At the TASK level, CdB2O4 (space group I4/m) shows a conduction-band effective mass of 0.68 m₀.

According to LDA, Mg<sub>2</sub>Ge<sub>3</sub>ZnO<sub>6</sub> (space group Pm) has a conduction-band effective mass of 0.56 m₀.